The point defect C_O in m-ZrO₂ (O site surrounded by 4 Zr atoms averaging 2.21 Å away, m_tot(q = +1) = 1 μB, m_tot(q = 0) = 0 μB, q = +1 not in its ground-state configuration) was studied in r²SCAN + one-dimensional multiphonon theory with HSE06 coupling (remark: one charge is never the lowest (negative U); other routes probably dominate; depends on where the coupling is taken; such values missed their lab check badly, and real capture can be far faster), where its electron capture cross-section σ_n at 300 K via direct multiphonon emission, defect charge q = +1 before capture equals 1.3e-15 cm².
Nb on Hf's site next to Si on Hf's site in monoclinic HfO2 (space group P21/c) (net spin 1 μB at charge +2 and 0 μB at charge +1) was studied in HISS + one-dimensional multiphonon theory with HSE06 coupling (remark: the same atoms are lower as another defect; the host also self-traps holes; such values missed their lab check badly, and real capture can be far faster), where its hole-capture cross section of the +1 charge state at 300 K, direct multiphonon process equals 3e-18 cm².
The Nᵢ–Bi_Si complex in Si (net spin moment: 1 μB for charge +1, 0 μB for charge 0) was studied in DD-r²SCAN + one-dimensional multiphonon theory with HSE06 coupling (remark: from an extrapolated curve; such values missed their lab check badly, and real capture can be far faster), where its hole-capture cross section of the 0 charge state at 300 K, direct multiphonon process equals 1.4e-14 cm².
The point defect Cr_Zn in zinc-blende ZnS (net spin moment: 4 μB for charge 0, 5 μB for charge -1) was studied in DD-r²SCAN + one-dimensional multiphonon theory with HSE06 coupling (remark: the carrier changes its orbital on the way; other routes probably dominate; such values missed their lab check badly, and real capture can be far faster), where its electron capture cross-section σ_n at 300 K via direct multiphonon emission, defect charge q = 0 before capture equals 2.7e-23 cm².
As on N's site next to a vacancy of N in wurtzite GaN (space group P63mc) (net spin 1 μB at charge 0 and 0 μB at charge -1) was studied in DD-r²SCAN + one-dimensional multiphonon theory with HSE06 coupling (remark: such values missed their lab check badly, and real capture can be far faster), where its electron capture cross-section σ_n at 300 K via direct multiphonon emission, defect charge q = 0 before capture equals 1.3e-15 cm².
Within DD-r²SCAN + one-dimensional multiphonon theory with HSE06 coupling, Ga on Al's site next to a vacancy of O in α-Al2O3 (space group R-3c) (net spin 0 μB at charge 0 and 1 μB at charge -1) (remark: from an extrapolated curve; such values missed their lab check badly, and real capture can be far faster) is found to have an electron capture cross-section σ_n at 300 K via direct multiphonon emission, defect charge q = 0 before capture of 8.6e-16 cm².
Within DD-r²SCAN + one-dimensional multiphonon theory with HSE06 coupling, the V_As–Ga_As complex in GaAs (net magnetization 1 μB (q = -2), 0 μB (q = -3), metastable geometry for q = -2) (remark: one charge is never the lowest (negative U); the same atoms are lower as another defect; such values missed their lab check badly, and real capture can be far faster) is found to have an electron capture cross-section σ_n at 300 K via direct multiphonon emission, defect charge q = -2 before capture of 3.5e-19 cm².
Within r²SCAN + one-dimensional multiphonon theory with HSE06 coupling, the point defect Ru_Si in 4H-SiC (space group P6₃mc) (hexagonal Si site, spin moment 0 μB in charge state 0 and 1 μB in charge state -1) (remark: from an extrapolated curve; such values missed their lab check badly, and real capture can be far faster) is found to have an electron capture cross-section σ_n at 300 K via direct multiphonon emission, defect charge q = 0 before capture of 6.8e-15 cm².
Within HSE06 + one-dimensional multiphonon theory, the point defect Sn_La in hexagonal La₂O₃ (net spin moment: 1 μB for charge 0, 0 μB for charge -1) (remark: one charge is never the lowest (negative U); other routes probably dominate; such values missed their lab check badly, and real capture can be far faster) is found to have an electron capture cross-section σ_n at 300 K via direct multiphonon emission, defect charge q = 0 before capture of 1.1e-22 cm², an electron capture cross-section σ_n at 150 K via direct multiphonon emission, defect charge q = 0 before capture of 1.7e-23 cm², an electron capture cross-section σ_n at 450 K via direct multiphonon emission, defect charge q = 0 before capture of 6.3e-22 cm², a nonradiative electron capture coefficient at 300 K, direct multiphonon emission, for a center initially in charge state 0 of 1.3e-15 cm³/s and a local Arrhenius activation energy of the electron-capture cross-section σ_n at about 300 K, trap charge 0 before capture of 0.10 eV.
Ga on Si's site next to Zr on Si's site in alpha-quartz SiO2 (space group P3221) (net spin 1 μB at charge 0 and 0 μB at charge -1) was studied in r²SCAN + one-dimensional multiphonon theory with HSE06 coupling (remark: the pair isn't bound at some charges; from an extrapolated curve; near or past the s-wave limit, so it only shows fast capture; depends on where the coupling is taken; such values missed their lab check badly, and real capture can be far faster), where its hole-capture cross section of the -1 charge state at 300 K, direct multiphonon process equals 2.4e-13 cm².
Within HISS + one-dimensional multiphonon theory with HSE06 coupling, Cr on Ti's site in anatase TiO2 (space group I41/amd) (net spin 1 μB at charge +1 and 2 μB at charge 0) (remark: the host also self-traps holes; such values missed their lab check badly, and real capture can be far faster) is found to have a hole-capture cross section of the 0 charge state at 300 K, direct multiphonon process of 5.4e-16 cm².
The Hᵢ–C_O complex in ordered Hf₀.₅Zr₀.₅O₂ (space group Pc) (O position, neighbour shell 2 Hf + 2 Zr averaging 2.19 Å, spin moment 1 μB at q = 0, 0 μB at q = -1, metastable at q = 0) was studied in r²SCAN + one-dimensional multiphonon theory with HSE06 coupling (remark: one charge is never the lowest (negative U); such values missed their lab check badly, and real capture can be far faster), where its electron capture cross-section σ_n at 300 K via direct multiphonon emission, defect charge q = 0 before capture equals 1.3e-21 cm².
Within DD-r²SCAN + one-dimensional multiphonon theory with HSE06 coupling, the point defect Ag_Ti in antiferrodistortive SrTiO₃ (net spin moment: 1 μB for charge 0, 2 μB for charge -1) (remark: one charge is never the lowest (negative U); depends on the cell's size; may include a distortion of the host itself; depends on where the coupling is taken; such values missed their lab check badly, and real capture can be far faster) is found to have an electron capture cross-section σ_n at 300 K via direct multiphonon emission, defect charge q = 0 before capture of 6.9e-21 cm².
Interstitial H in Cu2O (space group Pn-3m) (net spin 0 μB at charge +1 and 1 μB at charge 0, in a metastable form at charge +1) was studied in r²SCAN + one-dimensional multiphonon theory with HSE06 coupling (remark: from an extrapolated curve; other routes probably dominate; such values missed their lab check badly, and real capture can be far faster), where its electron capture cross-section σ_n at 300 K via direct multiphonon emission, defect charge q = +1 before capture equals 8.7e-22 cm².
A vanadium-for-aluminum substitution in AlN (net spin moment: 2 μB for charge 0, 3 μB for charge -1) was studied in DD-r²SCAN + one-dimensional multiphonon theory with HSE06 coupling (remark: other routes probably dominate; such values missed their lab check badly, and real capture can be far faster), where its electron capture cross-section σ_n at 300 K via direct multiphonon emission, defect charge q = 0 before capture equals 3.1e-19 cm².
The V_N–C_Si complex in β-Si₃N₄ (N site surrounded by 3 Si atoms averaging 1.74 Å away, m_tot(q = -1) = 0 μB, m_tot(q = -2) = 1 μB, q = -2 not in its ground-state configuration) was studied in HSE06 + one-dimensional multiphonon theory (remark: such values missed their lab check badly, and real capture can be far faster), where its electron capture cross-section σ_n at 300 K via direct multiphonon emission, defect charge q = -1 before capture equals 3e-19 cm², its electron capture cross-section σ_n at 150 K via direct multiphonon emission, defect charge q = -1 before capture equals 2.6e-20 cm², its electron capture cross-section σ_n at 450 K via direct multiphonon emission, defect charge q = -1 before capture equals 1.1e-18 cm², its nonradiative electron capture coefficient at 300 K, direct multiphonon emission, for a center initially in charge state -1 equals 4.2e-12 cm³/s and its local Arrhenius activation energy of the electron-capture cross-section σ_n at about 300 K, trap charge -1 before capture equals 0.09 eV.
Within HISS + one-dimensional multiphonon theory with HSE06 coupling, the point defect N_O in cubic Sc₂O₃ (net spin moment: 1 μB for charge +2, 0 μB for charge +1) (remark: such values missed their lab check badly, and real capture can be far faster) is found to have a hole-capture cross section of the +1 charge state at 300 K, direct multiphonon process of 1.8e-20 cm².
The Zn_Ga–N_O complex in InGaZnO₄ (space group P2/m) (ordered-cation model, O site with local environment Ga×2, Zn×2, mean 2.03 Å, N↑ − N↓ equivalent to 1 μB at q = -1 and 0 μB at q = -2) was studied in r²SCAN + one-dimensional multiphonon theory with HSE06 coupling (remark: the pair isn't bound at some charges; such values missed their lab check badly, and real capture can be far faster), where its electron capture cross-section σ_n at 300 K via direct multiphonon emission, defect charge q = -1 before capture equals 6.7e-21 cm².
The point defect O_N in Si₂N₂O (space group Cmc2₁) (net magnetization 0 μB (q = -1), 1 μB (q = -2), metastable geometry for q = -1) was studied in DD-r²SCAN + one-dimensional multiphonon theory with HSE06 coupling (remark: one charge is never the lowest (negative U); such values missed their lab check badly, and real capture can be far faster), where its electron capture cross-section σ_n at 300 K via direct multiphonon emission, defect charge q = -1 before capture equals 4.9e-20 cm².
The point defect Y_Ge in rutile GeO₂ (net spin moment: 1 μB for charge 0, 0 μB for charge -1) was studied in HISS + one-dimensional multiphonon theory with HSE06 coupling (remark: from an extrapolated curve; near or past the s-wave limit, so it only shows fast capture; such values missed their lab check badly, and real capture can be far faster), where its hole-capture cross section of the -1 charge state at 300 K, direct multiphonon process equals 4.8e-13 cm².
Within HSE06 + one-dimensional multiphonon theory, Ni on Sn's site in rutile SnO2 (space group P42/mnm) (net spin 0 μB at charge 0 and 1 μB at charge -1, in a metastable form at charge -1) (remark: other routes probably dominate; depends on where the coupling is taken; such values missed their lab check badly, and real capture can be far faster) is found to have a hole-capture cross section of the -1 charge state at 300 K, direct multiphonon process of 1.1e-19 cm², a hole-capture cross section of the -1 charge state at 150 K, direct multiphonon process of 1.7e-19 cm², a hole-capture cross section of the -1 charge state at 450 K, direct multiphonon process of 9.8e-20 cm², a nonradiative hole capture coefficient at 300 K, direct multiphonon emission, for a centre initially in charge state -1 of 1.1e-12 cm³/s and an activation energy of the hole capture cross section near 300 K for charge state -1 of -0.01 eV.
The point defect Zn_Hf in hafnon (HfSiO₄) (net spin moment: 1 μB for charge +1, 0 μB for charge 0) was studied in HISS + one-dimensional multiphonon theory with HSE06 coupling (remark: the same atoms are lower as another defect; from an extrapolated curve; near or past the s-wave limit, so it only shows fast capture; such values missed their lab check badly, and real capture can be far faster), where its hole-capture cross section of the 0 charge state at 300 K, direct multiphonon process equals 2.8e-14 cm².